- NaAsF6 (No. 225): r2SCAN (remark: without LO-TO splitting) highest optical phonon frequency at Γ 681 cm⁻¹